DFT results

SiH4(ads) → SiH3(ads) + H(ads) on TaSi2(10-12) (Si termination, I precoverage 6.5 nm⁻²) (1.53 nm² cell) was studied in harmonic transition-state theory on r²SCAN+rVV10//rev-vdW-DF2 (remark: the same calculation in rev-vdW-DF2 missed its lab check on clean surfaces' barriers; the surface itself rearranges; an adsorbed state may be short-lived; the barrier may be far too high, as the path may not begin at the reactant's lowest pose; the layer rearranges into a higher form than its reference, and a lower one may exist; the search may have missed a lower arrangement of the layer; getting through the layer probably has a higher barrier), where its log10 of the forward rate constant in s⁻¹ (200 °C) equals -0.1, its log10 of the forward rate constant in s⁻¹ (300 °C) equals 1.6 and its log10 of the forward rate constant in s⁻¹ (400 °C) equals 2.8.
Within harmonic transition-state theory on optB88-vdW//rev-vdW-DF2, dissociation of adsorbed CHCHCHCHCHCCHCH into adsorbed CHCHCHCHCCHCH and CH on Al/Cu-terminated η2-CuAl(001) (axis setting b < c < a) (remark: the same calculation in rev-vdW-DF2 missed its lab check on barriers) is found to have a log10 of the forward rate constant in s⁻¹ (200 °C) of -4.5, a log10 of the forward rate constant in s⁻¹ (300 °C) of -1.5, a log10 of the forward rate constant in s⁻¹ (400 °C) of 0.6 and a log10 of the backward rate constant in s⁻¹ (300 °C, per site at unit coverages) of 1.7.
Rh(Me-amd)(CO)2(ads) → Rh(CH3NC(CH3)NCH2)(CO)2(ads) + H(ads) on the Rh(111) surface precovered with 11.4 Al atoms per nm² (1.57 nm² cell, Me-amd: N,N'-dimethylacetamidinate) was studied in harmonic transition-state theory on r²SCAN+rVV10//rev-vdW-DF2 (remark: the same calculation in rev-vdW-DF2 missed its lab check on clean surfaces' barriers; the surface itself rearranges; the layer rearranges into a higher form than its reference, and a lower one may exist; an adsorbed state may be short-lived; it may split as it lands; the layer has a lower arrangement that the search missed; the search may have missed a lower arrangement of the layer; the slab's lower magnetic state isn't used; may be too fast, as any rise to the separated fragments isn't counted), where its log10 of the forward rate constant in s⁻¹ (200 °C) equals 3.1, its log10 of the forward rate constant in s⁻¹ (300 °C) equals 4.8 and its log10 of the forward rate constant in s⁻¹ (400 °C) equals 6.0.
Within harmonic transition-state theory on r²SCAN+rVV10//rev-vdW-DF2, NH(a) → H(a) + N(a) on the Ir(211) surface with a preadsorbed NH layer of areal density 9.1 nm⁻² (1.09 nm² cell) (remark: the same calculation in rev-vdW-DF2 missed its lab check on clean surfaces' barriers; the barrier may be too high, as the path starts above the reactants' lowest state; the layer rearranges into a higher form than its reference, and a lower one may exist) is found to have a log10 of the forward rate constant in s⁻¹ (200 °C) of 2.0, a log10 of the forward rate constant in s⁻¹ (300 °C) of 4.0 and a log10 of the forward rate constant in s⁻¹ (400 °C) of 5.5.
Ru(C2H5)Cp(CO)2_ads → Ru(CH3CH)Cp(CO)2_ads + H_ads on Ru(10-15) precovered with 4.1 nm⁻² C2H5 (1.69 nm² cell) was studied in harmonic transition-state theory on rev-vdW-DF2 (remark: this method missed its lab check on clean surfaces' barriers; may be too fast, as any rise to the separated fragments isn't counted), where its log10 of the forward rate constant in s⁻¹ (200 °C) equals 13.0, its log10 of the forward rate constant in s⁻¹ (300 °C) equals 13.1 and its log10 of the forward rate constant in s⁻¹ (400 °C) equals 13.1.
Within harmonic transition-state theory on optB88-vdW//rev-vdW-DF2, the reaction AlH3(N(CH3)3)* → AlH3* + N(CH3)3* on Al/Ni-terminated NiAl(110) precovered with 1.2 iPr-dad per nm² (1.64 nm² cell, iPr-dad: 1,4-diisopropyl-1,4-diazabutadiene) (remark: the same calculation in rev-vdW-DF2 missed its lab check on clean surfaces' barriers; the barrier may be too high, as the path starts above the reactants' lowest state; may be too fast, as any rise to the separated fragments isn't counted) is found to have a log10 of the forward rate constant in s⁻¹ (200 °C) of 4.1, a log10 of the forward rate constant in s⁻¹ (300 °C) of 5.9, a log10 of the forward rate constant in s⁻¹ (400 °C) of 7.1 and a log10 of the reaction probability per collision from the gas (300 °C, if the layer doesn't block it) of 0.0.
Within harmonic transition-state theory on r²SCAN+rVV10//rev-vdW-DF2, the decomposition of surface-bound SiCl2F2 to surface-bound SiClF2 and Cl on Si-terminated ZrSi2(021) (c < a < b) (remark: the same calculation in rev-vdW-DF2 missed its lab check on barriers; DFT didn't follow the whole path) is found to have a log10 of the forward rate constant in s⁻¹ (200 °C) of 8.7, a log10 of the forward rate constant in s⁻¹ (300 °C) of 9.3, a log10 of the forward rate constant in s⁻¹ (400 °C) of 9.7, a log10 of the backward rate constant in s⁻¹ (300 °C, per site at unit coverages) of -4.4 and a log10 of the reaction probability per collision from the gas (300 °C) of -4.3.
scission of Mo(CO)6* into Mo(CO)5* and CO* on Si-terminated MoSi2 (112) in its tetragonal form, precovered with 19.4 Mo atoms per nm² (1.65 nm² cell) was studied in harmonic transition-state theory on rev-vdW-DF2 (remark: this method missed its lab check on clean surfaces' barriers; an adsorbed state may be short-lived; only an estimate, as no saddle converged; may be too fast, as any rise to the separated fragments isn't counted), where its log10 of the forward rate constant in s⁻¹ (200 °C) equals 13.0, its log10 of the forward rate constant in s⁻¹ (300 °C) equals 12.9 and its log10 of the forward rate constant in s⁻¹ (400 °C) equals 12.8.
Within harmonic transition-state theory on r²SCAN+rVV10//rev-vdW-DF2, the reaction SiH2I2* → SiHI2* + H* on Si-terminated CoSi2(111) precovered with 2.7 Me-amd per nm² (1.49 nm² cell, Me-amd: N,N'-dimethylacetamidinate) (remark: the same calculation in rev-vdW-DF2 missed its lab check on clean surfaces' barriers; the layer has a lower arrangement that the search missed; the barrier may be too low, as DFT didn't follow the whole path) is found to have a log10 of the forward rate constant in s⁻¹ (200 °C) of 8.0, a log10 of the forward rate constant in s⁻¹ (300 °C) of 8.7, a log10 of the forward rate constant in s⁻¹ (400 °C) of 9.3 and a log10 of the reaction probability per collision from the gas (300 °C, if the layer doesn't block it) of -1.8.
Within harmonic transition-state theory on RPBE//rev-vdW-DF2, the surface step ZrCl4* + AlI2* → AlClI2* + ZrCl3* at the Al-terminated (110) facet of D0_23-type ZrAl3 (remark: close to its periodic image, so may depend on the cell's size) is found to have a log10 of the forward rate constant in s⁻¹ (200 °C, per site at unit coverages) of 0.7, a log10 of the forward rate constant in s⁻¹ (300 °C, per site at unit coverages) of 2.9, a log10 of the forward rate constant in s⁻¹ (400 °C, per site at unit coverages) of 4.5 and a log10 of the backward rate constant in s⁻¹ (300 °C, per site at unit coverages) of 7.0.
the reaction Ti(N(CH3)2)3(Cp)* → Ti(N(CH3)2)3* + (Cp)* on Si-terminated C54-TiSi2(111) precovered with 8.8 Si per nm² (1.82 nm² cell) was studied in harmonic transition-state theory on r²SCAN+rVV10//rev-vdW-DF2 (remark: the same calculation in rev-vdW-DF2 missed its lab check on clean surfaces' barriers; the search may have missed a lower arrangement of the layer; may be too fast, as any rise to the separated fragments isn't counted), where its log10 of the forward rate constant in s⁻¹ (200 °C) equals -1.6, its log10 of the forward rate constant in s⁻¹ (300 °C) equals 1.2, its log10 of the forward rate constant in s⁻¹ (400 °C) equals 3.1 and its log10 of the reaction probability per collision from the gas (300 °C) equals -6.0.
the formation of CH3* and OH* from CH3OH* on molybdenum (321) precovered with CO at an areal density of 9.0 × 10¹⁴ cm⁻² (1.11 nm² cell) was studied in harmonic transition-state theory on optB88-vdW//rev-vdW-DF2 (remark: the same calculation in rev-vdW-DF2 missed its lab check on clean surfaces' barriers; the layer has a lower arrangement that the search missed; the search may have missed a lower arrangement of the layer; the barrier may be too low, as DFT didn't follow the whole path), where its log10 of the forward rate constant in s⁻¹ (200 °C) equals -1.1, its log10 of the forward rate constant in s⁻¹ (300 °C) equals 1.6, its log10 of the forward rate constant in s⁻¹ (400 °C) equals 3.5 and its log10 of the reaction probability per collision from the gas (300 °C, if the layer doesn't block it) equals -5.2.
Within harmonic transition-state theory on rev-vdW-DF2, the reaction Cu(hfac)(cod)* → Cu(cyclo[CH2CH2CHCHCH2CHCHCH])(hfac)* + H* on Al-terminated θ-CuAl2(001) precovered with 3.8 CH3 per nm² (1.83 nm² cell, cod: 1,5-cyclooctadiene, hfac: hexafluoroacetylacetonate) (remark: this method missed its lab check on clean surfaces' barriers; the surface itself rearranges; a bond is so stretched that an adsorbate may be little more than its pieces; an adsorbed state may be short-lived; it may split as it lands; the search may have missed a lower arrangement of the layer; may be too fast, as any rise to the separated fragments isn't counted) is found to have a log10 of the forward rate constant in s⁻¹ (200 °C) of -4.3, a log10 of the forward rate constant in s⁻¹ (300 °C) of -1.2 and a log10 of the forward rate constant in s⁻¹ (400 °C) of 1.0.
the reaction Hf(N(CH3)2)2(NH3)(Cp)* → Hf(HN(CH3)2)(N(CH3)2)(NH2)(Cp)* on Hf/N-terminated HfN(100) was studied in harmonic transition-state theory on RPBE//rev-vdW-DF2 (remark: a much lower path may exist; further bonds break past the saddle), where its log10 of the forward rate constant in s⁻¹ (200 °C) equals 2.4, its log10 of the forward rate constant in s⁻¹ (300 °C) equals 4.3, its log10 of the forward rate constant in s⁻¹ (400 °C) equals 5.6 and its log10 of the backward rate constant in s⁻¹ (300 °C) equals -2.7.
surface SiH3N(CH3)2 splitting into N(CH3)2 and SiH3, all adsorbed, on Ni/Si-terminated NiSi(111) precovered with 8.6 CO per nm² (1.16 nm² cell) was studied in harmonic transition-state theory on RPBE//rev-vdW-DF2 (remark: the surface itself rearranges; the layer rearranges into a higher form than its reference, and a lower one may exist; only an estimate, as no saddle converged; may be too fast, as any rise to the separated fragments isn't counted; the reactant is unbound in this method, so this means little), where its log10 of the forward rate constant in s⁻¹ (200 °C) equals -29.7, its log10 of the forward rate constant in s⁻¹ (300 °C) equals -22.9 and its log10 of the forward rate constant in s⁻¹ (400 °C) equals -18.1.
Si3H8* dissociation to SiH3SiH2SiH2* and H* on the Co/Si-terminated CoSi(100) surface at a preadsorbed CO coverage of 3.4 nm⁻² (1.17 nm² cell) was studied in harmonic transition-state theory on rev-vdW-DF2 (remark: this method missed its lab check on clean surfaces' barriers; it may split as it lands), where its log10 of the forward rate constant in s⁻¹ (200 °C) equals 12.2, its log10 of the forward rate constant in s⁻¹ (300 °C) equals 12.5 and its log10 of the forward rate constant in s⁻¹ (400 °C) equals 12.7.
Within harmonic transition-state theory on RPBE//rev-vdW-DF2, the dissociation of Mo(NH)(CO)4* into Mo(NH)(CO)3* and CO* on Mo/N-terminated β-Mo2N(001) (remark: an earlier saddle may be higher) is found to have a log10 of the forward rate constant in s⁻¹ (200 °C) of 9.3, a log10 of the forward rate constant in s⁻¹ (300 °C) of 9.8, a log10 of the forward rate constant in s⁻¹ (400 °C) of 10.2 and a log10 of the backward rate constant in s⁻¹ (300 °C, per site at unit coverages) of 7.9.
Within harmonic transition-state theory on r²SCAN+rVV10//rev-vdW-DF2, the reaction HfCp2Cl* → HfCp2* + Cl* on Si-terminated HfSi(210) (axes b < c < a) (remark: the same calculation in rev-vdW-DF2 missed its lab check on barriers) is found to have a log10 of the forward rate constant in s⁻¹ (200 °C) of 4.6, a log10 of the forward rate constant in s⁻¹ (300 °C) of 6.2, a log10 of the forward rate constant in s⁻¹ (400 °C) of 7.3 and a log10 of the backward rate constant in s⁻¹ (300 °C, per site at unit coverages) of 13.1.
Within harmonic transition-state theory on rev-vdW-DF2, the reaction Si2Cl6* → 2 SiCl3* on Si-terminated PtSi(011) (axes b < a < c) precovered with 17.7 Pt per nm² (1.58 nm² cell) (remark: this method missed its lab check on clean surfaces' barriers; a lower path, on which other bonds change too, may exist; only an estimate, as no saddle converged; may be too fast, as any rise to the separated fragments isn't counted) is found to have a log10 of the forward rate constant in s⁻¹ (200 °C) of 7.4, a log10 of the forward rate constant in s⁻¹ (300 °C) of 8.4, a log10 of the forward rate constant in s⁻¹ (400 °C) of 9.1 and a log10 of the reaction probability per collision from the gas (300 °C) of -2.3.
SiHOCH(CH3)2(ads) → CH3CH(CH3)O(ads) + SiH(ads) on mixed-terminated (Si/Ti) Ti5Si3(0001) was studied in harmonic transition-state theory on optB88-vdW//rev-vdW-DF2 (remark: the same calculation in rev-vdW-DF2 missed its lab check on barriers; the program warned about an electronic state; the barrier may be too low, as DFT didn't follow the whole path), where its log10 of the forward rate constant in s⁻¹ (200 °C) equals 9.6, its log10 of the forward rate constant in s⁻¹ (300 °C) equals 10.2, its log10 of the forward rate constant in s⁻¹ (400 °C) equals 10.7 and its log10 of the backward rate constant in s⁻¹ (300 °C, per site at unit coverages) equals 1.4.
Within harmonic transition-state theory on rev-vdW-DF2, the reaction Ni(tmeda)Cl* → Ni(tmeda)* + Cl* on Al-terminated Ni2Al3(10-11) (tmeda: tetramethylethylenediamine) (remark: this method missed its lab check on barriers) is found to have a log10 of the forward rate constant in s⁻¹ (200 °C) of 10.5, a log10 of the forward rate constant in s⁻¹ (300 °C) of 10.9, a log10 of the forward rate constant in s⁻¹ (400 °C) of 11.2 and a log10 of the backward rate constant in s⁻¹ (300 °C, per site at unit coverages) of 11.0.
the decomposition of surface-bound CFO to surface-bound CO and fluorine adatom on Pt(111) was studied in harmonic transition-state theory on r²SCAN+rVV10//rev-vdW-DF2 (remark: the same calculation in rev-vdW-DF2 missed its lab check on barriers), where its log10 of the forward rate constant in s⁻¹ (200 °C) equals 9.9, its log10 of the forward rate constant in s⁻¹ (300 °C) equals 10.4, its log10 of the forward rate constant in s⁻¹ (400 °C) equals 10.7 and its log10 of the backward rate constant in s⁻¹ (300 °C, per site at unit coverages) equals 7.8.